BEEF-vdW gives CoAg8 [I4/mmm] a density of states within about 0.2 eV of the Fermi level of 0.399 states/eV per atom, a spin polarisation near the Fermi level of -33.54 % and a largest spin moment on one atom of 1.866 μB.
DFT (PBEsol) predicts that Ni2CuSn [Pmmn, #59] has a density of states within about 0.2 eV of the Fermi level of 0.515 states/eV per atom and an energy relative to the Fm-3m structure of -10.05 meV/atom.
BEEF-vdW gives FeIr7 [Fm-3m, #225] (remark: not the ground state) a density of states within about 0.2 eV of the Fermi level of 0.984 states/eV per atom, a spin polarisation near the Fermi level of 19.95 % and a largest spin moment on one atom of 2.939 μB.
hybrid DFT (HSE06) gives CaCuFeP2 [I-4m2, #119] (remark: not the ground state) a density of states within about 0.2 eV of the Fermi level of 0.122 states/eV per atom, a spin polarisation near the Fermi level of -3.96 % and a largest spin moment on one atom of 2.588 μB.
DFT (r2SCAN) gives Rh2CoNiAl4 [R-3m, #166] a density of states within about 0.2 eV of the Fermi level of 0.656 states/eV per atom.
DFT (PBEsol) predicts that CaLaGaSi [Amm2, #38] has a density of states within about 0.2 eV of the Fermi level of 0.481 states/eV per atom, a mean Fermi velocity of 3.027 10⁵ m/s, a shear modulus (Hill average) of 35.62 GPa, a Young's modulus (Hill average) of 88.51 GPa, a Poisson's ratio (Hill average) of 0.242 and a longitudinal speed of sound in a polycrystal of 4.779 km/s.
DFT (PBEsol) predicts that Fe6CoSi [P4/mmm, #123] (biaxially strained by +1% in the (110) plane) has a density of states within about 0.2 eV of the Fermi level of 0.746 states/eV per atom, a spin polarisation near the Fermi level of -13.08 %, a largest spin moment on one atom of 2.384 μB, an energy relative to the unstrained cell of 1.569 meV/atom and a mean in-plane stress, positive in tension of 2.175 GPa.
r2SCAN+D3(BJ) predicts that germanium phosphide (GeP) [R-3m, #166] (lattice parameters set to SiP values) has a density of states within about 0.2 eV of the Fermi level of 0.037 states/eV per atom, a shear modulus (Hill average) of 40.15 GPa, a Young's modulus (Hill average) of 97.44 GPa, an elastic constant C11 of 192.8 GPa, an elastic constant C12 of 48.39 GPa and an elastic constant C13 of 17.92 GPa.
vdW-DF-C09 gives FeCo3Ni4 [Immm, #71] a density of states within about 0.2 eV of the Fermi level of 1.120 states/eV per atom, a spin polarisation near the Fermi level of -69.23 % and a largest spin moment on one atom of 2.566 μB.
DFT (PBEsol) gives FeCo4In5 [P4/mmm] (-0.8% uniaxial strain along [110]) a density of states within about 0.2 eV of the Fermi level of 0.835 states/eV per atom, a spin polarisation near the Fermi level of -11.48 %, a largest spin moment on one atom of 2.224 μB, an energy relative to the unstrained cell of 0.373 meV/atom and a uniaxial stress, positive in tension of -1.038 GPa.
vdW-DF gives LaMn2 [Fd-3m, #227] (remark: not the ground state) a density of states within about 0.2 eV of the Fermi level of 1.581 states/eV per atom, a spin polarisation near the Fermi level of -67.06 %, a shear modulus (Hill average) of 16.77 GPa, a Young's modulus (Hill average) of 43.47 GPa, an elastic constant C11 of 59.37 GPa and an elastic constant C12 of 23.66 GPa.
r2SCAN+rVV10 gives MoZrSe3Te [Pm, #6] a density of states within about 0.2 eV of the Fermi level of 0.621 states/eV per atom.
DFT-LDA gives Cr3Ge [Fm-3m, #225] (biaxially strained by +0.5% in the (111) plane) a density of states within about 0.2 eV of the Fermi level of 1.041 states/eV per atom, a mean Fermi velocity of 2.790 10⁵ m/s, a largest spin moment on one atom of 0.000 μB and a spin polarisation near the Fermi level of -66.77 %.
LDA+SOC predicts that germanium carbide (GeC) [P-4m2, #115] has a density of states within about 0.2 eV of the Fermi level of 0.262 states/eV per atom.
DFT (PBEsol) gives Co3Ag2Cu2 [Cm, #8] (external pressure of 5 GPa) a density of states within about 0.2 eV of the Fermi level of 0.875 states/eV per atom, a spin polarisation near the Fermi level of -63.87 % and a largest spin moment on one atom of 1.602 μB.
rev-vdW-DF2 predicts that WSbBi [I4/mmm, #139] (+1.6% uniaxial deformation along [001]) has a density of states within about 0.2 eV of the Fermi level of 0.468 states/eV per atom, an energy relative to the unstrained cell of 0.470 meV/atom and a uniaxial stress, positive in tension of 0.697 GPa.
rMS-RPBEl gives Sr2CoO3H [Immm] a density of states within about 0.2 eV of the Fermi level of 0.279 states/eV per atom, a spin polarisation near the Fermi level of -67.25 % and a largest spin moment on one atom of 0.474 μB.
hybrid DFT (HSE06) predicts that TaNbPd4 [Cmmm, #65] (+2% biaxial strain in (001), no Poisson relaxation) has a density of states within about 0.2 eV of the Fermi level of 0.359 states/eV per atom, an energy relative to the unstrained cell of 19.38 meV/atom and a mean in-plane stress, positive in tension of 9.260 GPa.
GFN1-xTB (tight binding) gives W2TiS2Se4 [P3m1, #156] (-3.6% [11-20] uniaxial strain, lateral dimensions fixed) (remark: doubtful: it relaxed to a cell whose proportions differ from the given one's by over 8%) a density of states within about 0.2 eV of the Fermi level of 0.562 states/eV per atom, an energy relative to the unstrained cell of 13.17 meV/atom and a uniaxial stress, positive in tension of -6.596 GPa.
DFT-LDA gives YZr2Ge4 [Immm] a density of states within about 0.2 eV of the Fermi level of 0.430 states/eV per atom.
TASK predicts that WTi2Al3 [Amm2, #38] has a density of states within about 0.2 eV of the Fermi level of 0.574 states/eV per atom.
LAK gives PtAgCuAl [Pmmm, #47] a density of states within about 0.2 eV of the Fermi level of 0.340 states/eV per atom and a mean Fermi velocity of 7.739 10⁵ m/s.
DFT (r2SCAN) gives Cd3PbTe4 [Pm-3m, #221] (lattice parameters set to Hg3PbTe4 values) a density of states within about 0.2 eV of the Fermi level of 0.223 states/eV per atom.
DFT (PBEsol) gives Ti4PtCu3 [Pmm2] a density of states within about 0.2 eV of the Fermi level of 0.598 states/eV per atom.